When the Ta_Hf–H_i center in HfO2 in Pca21, orthorhombic (charge -3, spin 1/2, about C1 symmetry, nucleus: Hf with 7 O at 2.04 to 2.27 Å, 3.47 Å from the atom with the most spin) is calculated with r²SCAN on HSE06 geometries (remark: the electron may be partly the host's own), the spin-up minus spin-down electron count in the atom's Voronoi cell is 0.003 electrons.